First-principles data

Mg10Cd4SnTe16 [No. 28] by r2SCAN+rVV10 → mass density 4.49 g/cm^3, decomposition energy (negative if stable) 19 meV per atom, E_coh per atom 2.96 eV atom⁻¹
RbCuSiS3 [No. 12] by r2SCAN+rVV10 → mass density 2.96 g/cm^3, decomposition energy (negative if stable) 68 meV per atom, E_coh per atom 4.05 eV atom⁻¹